First-principles data

Formula & Case & Method & Remark & Mean tilt angle θ of the tails relative to the surface normal [deg] \\
\hline
bare (100)-oriented copper surface & ordered monolayer of the amine C4H11N (R-NH2 → RNH2*, R = butyl), packing density 5.26 molecules/nm², 2 per supercell & rev-vdW-DF2 & this kind of calculation missed its lab check; such tilts were far too large & 24 \\
bare (110)-oriented tungsten surface & ordered monolayer of the thiol C7H8S (R-SH → RS* + ½ H2, R = benzyl), packing density 4.72 molecules/nm², 2 per supercell & rev-vdW-DF2 & this kind of calculation missed its lab check; such tilts were far too large & 29 \\